DFT results

* BiGdI6 (space group P-31c, #163): r²SCAN+rVV10 theoretical minimum direct band gap 2.62 eV
* AuAg2SbTe3 (space group Cc, #9): r²SCAN+rVV10 theoretical minimum direct band gap 0.94 eV
* InMgPTe (space group R3m, #160): HSEsol theoretical minimum direct band gap 1.27 eV, mass density 4.34 g/cm3
* scandium(III) selenide (Sc2Se3) (space group Fddd, #70): r2SCAN theoretical minimum direct band gap 1.00 eV; vs measured: band gap 2.13 eV
* HfMoO7Te (space group R3, #146): HSE06 theoretical minimum direct band gap 5.57 eV, theoretical energy gap including spin-orbit interaction 5.42 eV
* HfAl2S4 (space group P-3m1, #164): HSE06 theoretical minimum direct band gap 2.05 eV
* cadmium bromide (CdBr2) (space group P-3m1, #164): HSEsol theoretical minimum direct band gap 4.17 eV, mass density 5.01 g/cm3; vs measured: CdBr2 (R-3m): band gap 4.47 eV; CdBr2 (hexagonal): density 5.19 g/cm³ (298 K)
* rubidium germanium bromide (RbGeBr3) (space group P2_13, #198): HSE06 theoretical minimum direct band gap 3.64 eV
* TaO2I (space group Cmcm, #63): HSE06 theoretical minimum direct band gap 1.85 eV
* AuPd2CsS4 (space group Cmmm, #65): HSE06 theoretical minimum direct band gap 1.87 eV
* matlockite-type strontium fluoroiodide: HSE06 theoretical minimum direct band gap 5.53 eV, theoretical energy gap including spin-orbit interaction 5.17 eV
* CaI2O8 (space group P-1, #2): HSE06 theoretical minimum direct band gap 3.14 eV
* Sr3As4 (space group Fdd2, #43): HSE06 theoretical minimum direct band gap 1.40 eV
* Bi2AgKO4 (space group C2/m, #12): HSE06 theoretical minimum direct band gap 3.15 eV, mass density 6.33 g/cm3, formation energy with respect to competing phases 22 meV/atom
* witherite (barium carbonate) (space group Pnma, #62): r2SCAN theoretical minimum direct band gap 5.00 eV
* K3OBr (space group Pm-3m, #221): HSE06 theoretical minimum direct band gap 2.20 eV
* TcPdF6 (space group P4_2nm, #102): HSE06 theoretical minimum direct band gap 3.03 eV, mass density 4.51 g/cm3
* NiLiF4 (space group Cmm2, #35): r²SCAN+U theoretical minimum direct band gap 0.88 eV
* V2GaO5 (space group Cc, #9): r²SCAN+U theoretical minimum direct band gap 0.80 eV
* VNa3NF5 (space group P1, #1): r²SCAN+U theoretical minimum direct band gap 2.03 eV
* Sr2ThS3 (space group P63/mmc): HSE06 theoretical minimum direct band gap 0.34 eV
* P2BrCl7 (space group P1, #1): r²SCAN+D4 theoretical minimum direct band gap 2.52 eV
* IrLaO3 (space group Cmcm, #63): HSE06 theoretical minimum direct band gap 2.42 eV
* Ti2GeO6 (space group C2, #5): HSE06 theoretical minimum direct band gap 5.11 eV, mass density 3.27 g/cm3